First-principles data

1. ordered Hf0.5Zr0.5O2 in Pc, monoclinic, Sc–Ta defect pair (Sc_Hf–Ta_Hf), polar orthorhombic phase, Hf and Zr in alternate (001) planes, charge -1, spin 1/2, about C1 symmetry, nucleus: Ta with 7 O at 2.04 to 2.28 Å, part of the defect and with the most spin: r2SCAN on HSE06 geometries (remark: transition-metal guests' couplings missed their lab check; the orbital term is left out, and may be large; the isotropic part lacks core polarization; in a test radical the isotropic part was over 25% off the all-electron value) anisotropic hf constant b(¹⁸¹Ta) (defined by A∥ = a + 2b) -61.3 MHz
2. monoclinic ZrO2 in P21/c, Al on Zr's site next to Ta on Zr's site, charge -1, spin 1/2, about C1 symmetry, nucleus: Ta with 7 O at 2.02 to 2.23 Å, part of the defect and with the most spin: DFT-HSE06 (remark: transition-metal guests' couplings missed their lab check; the orbital term is left out, and may be large; the isotropic part lacks core polarization; in a test radical the isotropic part was over 25% off the all-electron value) anisotropic hf constant b(¹⁸¹Ta) (defined by A∥ = a + 2b) 71.6 MHz